DFT results

- B jump via O–Si⁴⁺–O in a-SiO2 (model B, strain ε = +8.0%, site 6, θ(Si–O–Si) = 120°, 153°): PET-MAD (a learned potential) reaction energy of the hop 0.811 eV, E_mig 1.92 eV
- carbon transfer across the O–Si(IV)–O unit at the Si(001)/SiO2 boundary (model A, site 8, 134° and 125° Si–O–Si linkages): PET-MAD (a learned potential) reaction energy of the hop -0.575 eV, E_mig 1.60 eV
- O hopping along O-Si⁴⁺-O in amorphous SiO2, model G (around 59: Si-O-Si 130° and 129°) at +3.0% strain: PET-MAD (a learned potential) reaction energy of the hop -0.351 eV, E_mig 1.42 eV